Calculated properties

Formula & Functional & Breaking Ti-C bond distance at the TS [Å] & ν‡ (magnitude of the imaginary frequency, fixed slab) [cm^-1] & Transition-state net Bader charge of the adsorbate [e] & ZPE correction to the forward barrier [eV] \\
\hline
reaction Ti(CH3)2(Cp)* → Ti(CH3)(Cp)* + CH3* on Al-terminated Al3Ti(110) & rev-vdW-DF2 & 3.11 & 105 & -0.82 & -0.01 \\
the reaction Ti(cyclo[CCHCHCHCH])(N(CH3)2)3* → Ti(N(CH3)2)3* + cyclo[CCHCHCHCH]* on Si-terminated C49-TiSi2(021) (axes a < c < b) & rev-vdW-DF2 & 3.10 & 90 & -1.52 & -0.13 \\